Simulation summary

amorphous Al2O3 between TiN(001) electrodes, O atom (bonded to 2 Al at 1.76 to 1.79 Å and 1 Ti at 2.18 Å; 2.1 Å into the amorphous Al2O3 from the electrode's outer plane) in a stack by LAK ΔSCF on r²SCAN geometries (remark: atoms' shifts narrowly missed their lab check; one small model of the interface; the stack has a lower, rebuilt form; the shift's zero is unsure by a few tenths of an eV) → O 1s XPS chemical shift referenced to the average binding energy of amorphous Al2O3 sites 3 to 5.5 Å from the metal -1.57 eV
reduced-density amorphous InGaZnO4 (ρ = 5.24 g cm⁻³), O atom (neighbours Ga at 1.78 Å (which has 4 O), Ga at 1.89 Å (4 O), Zn at 1.93 Å (4 O); 3.51 Å from the defect) at an O vacancy holding one H (charge -1; as H on metal; the missing O was bonded to 2 In and 1 Zn; nearest metals In at 1.6 Å, In at 1.8 Å, Zn at 2.2 Å, Zn at 2.6 Å and In at 3.4 Å) by LAK ΔSCF on r²SCAN geometries (remark: not checked against measurements; a learned potential made the glass; metals trap two of the electrons, and in HSE06 such forms are almost never as stable as charge +1; without the cell's charged background, about 0.2 eV higher per unit of positive charge) → O 1s BE shift vs. mean O BE of the defect-free film -0.09 eV
amorphous In-Ga-Zn oxide (In:Ga:Zn = 2:3:1), O atom (neighbours Ga at 1.91 Å (which has 4 O), Zn at 2.08 Å (4 O), In at 2.25 Å (5 O), In at 2.31 Å (5 O); 2.26 Å from the defect) at an O vacancy (charge +2; the missing O was bonded to 1 In and 2 Ga; nearest metals In at 2.2 Å, Ga at 2.2 Å, Ga at 2.3 Å, In at 3.4 Å and Zn at 3.4 Å) by LAK ΔSCF on r²SCAN geometries (remark: not checked against measurements; a learned potential made the glass; without the cell's charged background, about 0.2 eV higher per unit of positive charge) → O 1s BE shift vs. mean O BE of the defect-free film 0.51 eV
amorphous multicomponent oxide with In, Ga and Zn cations in a mole ratio of 2:1:1, O atom (of a hydroxyl; neighbours Zn at 2.01 Å (which has 4 O), In at 2.22 Å (6 O), In at 2.37 Å (7 O); H at 0.967 Å; 0.97 Å from the defect) at interstitial H (charge +1; as a hydroxyl; nearest metals Zn at 2.3 Å, In at 2.6 Å, In at 2.7 Å, In at 2.9 Å and In at 2.9 Å) by LAK ΔSCF on r²SCAN geometries (remark: a learned potential made the glass; without the cell's charged background, about 0.2 eV higher per unit of positive charge) → O 1s BE shift vs. mean O BE of the defect-free film 1.93 eV
monoclinic HfO2(001) on amorphous SiO2, O atom (bonded to 1 Si at 1.69 Å and 2 Hf at 2.06 to 2.15 Å; 1.9 Å from the defect's centre; 0.2 Å into the monoclinic HfO2 from the interface) at an O vacancy (charge 0; 0.2 Å into the monoclinic HfO2 from the interface) in a stack by PBEsol ΔSCF on HSE06 geometries (remark: atoms' shifts narrowly missed their lab check; one small model of the interface) → O 1s core-level shift relative to the mean binding energy inside the defect-free monoclinic HfO2 0.46 eV, initial-state term of ΔE_B(O 1s) relative to the mean E_B inside defect-free monoclinic HfO2 0.05 eV, final-state relaxation contribution to the O 1s BE shift relative to the average for atoms inside pristine monoclinic HfO2 0.41 eV
amorphous In-Ga-Zn oxide (In:Ga:Zn = 1:1:2), O atom (neighbours Ga at 1.95 Å (which has 4 O), In at 2.08 Å (6 O), In at 2.12 Å (5 O), Zn at 2.43 Å (4 O); 2.47 Å from the defect) at interstitial H (charge -1; as H on metal; nearest metals Zn at 1.7 Å, Ga at 1.7 Å, Zn at 2.9 Å, Zn at 3.0 Å and In at 3.3 Å) by r²SCAN ΔSCF (remark: not checked against measurements; a learned potential made the glass; usually not the lowest form at this charge; includes a lasting rearrangement of the glass; without the cell's charged background, about 0.2 eV higher per unit of positive charge) → O 1s BE shift vs. mean O BE of the defect-free film -0.48 eV
α-cristobalite SiO2(101) with 4.9 single silanols per nm², O atom (in C3H10HfNO2; bonded to H and Hf; accepting an H bond from O; one of 2 alike) of the adsorbed product of the step O-Hf(NEtMe)2(OH)* + H2O → O-Hf(NEtMe)(OH)2* + HNEtMe (earlier: Hf(NEtMe)4 binds at O-H and loses NEtMe as HNEtMe, then H2O replaces the grafted group's NEtMe with OH, releasing HNEtMe), coverage 0.61 per nm² by r²SCAN ΔSCF on r²SCAN+rVV10 geometries (remark: not checked against measurements; the product may have lower forms) → oxygen 1s core-electron binding energy shift (ΔCEBE) from O bonded to 2 H in gaseous H2O -2.25 eV, ΔBE_initial(O 1s) vs. O bonded to 2 H in H2O(g) 0.31 eV, final-state component ΔE_final of the O 1s shift from O bonded to 2 H in H2O gas -2.56 eV
amorphous multicomponent oxide with In, Ga and Zn cations in a mole ratio of 3:1:1, O atom (neighbours Zn at 1.96 Å (which has 4 O), Zn at 2.03 Å (4 O), In at 2.22 Å (4 O), In at 2.23 Å (5 O); 2.38 Å from the defect) at interstitial H (charge -1; as H on metal; nearest metals In at 1.9 Å, In at 2.0 Å, In at 2.7 Å, Zn at 2.9 Å and In at 3.2 Å) by r²SCAN ΔSCF (remark: not checked against measurements; a learned potential made the glass; usually not the lowest form at this charge; includes a lasting rearrangement of the glass; without the cell's charged background, about 0.2 eV higher per unit of positive charge) → O 1s BE shift vs. mean O BE of the defect-free film -0.25 eV